Computed values

DFT (PBEsol) predicts that Pt3Rh in #69 has a volume per atom of 14.6 Å³ per atom.

DFT (r2SCAN) gives Au2Pt3Fe in #12 a volume per atom of 15.6 Å³ per atom.